Calculated properties

BaNpP2O8 (space group #15), neutral oxygen vacancy (V(O)) (site 3 of 4), 48-atom cell by GGA-PBEsol => average outward movement of the atoms coordinating the defect site -0.188 Å, largest displacement magnitude among host-lattice atoms 0.231 Å
rubidium thallium sulfide RbTlS (space group #156), (11-20) surface, 10.7 Å film by HSE06 hybrid DFT => valence band maximum below the vacuum level 4.16 eV
NbMo2Si6 (space group C222), V substituting for Mo, 1 in 8 by GGA-PBEsol => substitution energy -0.01 eV
Zr5Ag (space group P4/mmm), (101) surface, 9.2 Å film by HSE06 hybrid DFT => WF 3.38 eV